First-principles data

- Zr₃Si₃N₈ [No. 146]: DFT (PBEsol) average electron effective mass 1.07 m0